DFT results

crystal & symmetry & system & functional & remark & result \\
\hline
ScCr2Ga4 & I4/mmm & (101) surface, 3.9 Å film & PBEsol+DMFT & doubtful: the result may owe much to the strain of another method's geometry & maximum long-time d-shell magnetic moment in the paramagnetic phase 0.581 Bohr magnetons; largest instantaneous d-shell magnetic moment 2.062 Bohr magnetons \\
V$_{4}$O$_{9}$Br & #8 & middle pair & PBEsol+DMFT & doubtful: the result may have an error that comes from the set-up or the analysis & maximum long-time d-shell magnetic moment in the paramagnetic phase 1.697 Bohr magnetons; largest instantaneous d-shell magnetic moment 2.159 Bohr magnetons \\
LaFe$_{2}$Si & #160 & neutral V$_{Fe}$ (site 2 of 2), 32-atom cell & PBEsol+DMFT & - & maximum long-time d-shell magnetic moment in the paramagnetic phase 2.022 Bohr magnetons; largest instantaneous d-shell magnetic moment 2.446 Bohr magnetons \\
VSn2PtSe8 & P2/m & Cl substituting for Se (next to 1 Pt and 2 Sn), 1 in 16 & PBEsol+DMFT & - & maximum long-time d-shell magnetic moment in the paramagnetic phase 1.891 Bohr magnetons; largest instantaneous d-shell magnetic moment 2.345 Bohr magnetons \\
Ag2MnF6 & C2/m & O substituting for F (site 2 of 2), 5.56% O & PBEsol+DMFT & - & maximum long-time d-shell magnetic moment in the paramagnetic phase 2.979 Bohr magnetons; largest instantaneous d-shell magnetic moment 3.100 Bohr magnetons \\
HfNbS2Te2 & P2/m & - & PBEsol+DMFT & - & maximum long-time d-shell magnetic moment in the paramagnetic phase 0.264 Bohr magnetons; largest instantaneous d-shell magnetic moment 1.744 Bohr magnetons; mass enhancement m*/m 1.127 \\
FeC6N6H8O2 & C2/m & S substituting for O, 1 in 4 & PBEsol+DMFT & - & maximum long-time d-shell magnetic moment in the paramagnetic phase 3.814 Bohr magnetons; largest instantaneous d-shell magnetic moment 3.845 Bohr magnetons \\
Pd$_{6}$Zn$_{2}$B & - & (111)-oriented slab, about 9 Å thick (on the ordered crystal's own axes), with Rh for the outermost Pd & PBEsol+DMFT & - & maximum long-time d-shell magnetic moment in the paramagnetic phase 0.201 Bohr magnetons; largest instantaneous d-shell magnetic moment 1.200 Bohr magnetons; mass enhancement m*/m 1.296 \\
(010)-oriented TiCo$_{3}$Al$_{2}$ surface & #65 & 6.1 Å film & PBEsol+DMFT & - & maximum long-time d-shell magnetic moment in the paramagnetic phase 0.208 Bohr magnetons; largest instantaneous d-shell magnetic moment 1.603 Bohr magnetons; mass enhancement m*/m 1.354 \\
CuMo$_{15}$N$_{16}$ & #156 & - & PBEsol+DMFT & - & maximum long-time d-shell magnetic moment in the paramagnetic phase 0.177 Bohr magnetons; largest instantaneous d-shell magnetic moment 1.678 Bohr magnetons \\
Ir$_{3}$RhCo$_{4}$ & #160 & - & PBEsol+DMFT & - & maximum long-time d-shell magnetic moment in the paramagnetic phase 1.092 Bohr magnetons; largest instantaneous d-shell magnetic moment 1.744 Bohr magnetons; mass enhancement m*/m 2.252 \\
Ta2NbC3 & P-3m1 & - & PBEsol+DMFT & - & maximum long-time d-shell magnetic moment in the paramagnetic phase 0.060 Bohr magnetons; largest instantaneous d-shell magnetic moment 1.657 Bohr magnetons; mass enhancement m*/m 1.022 \\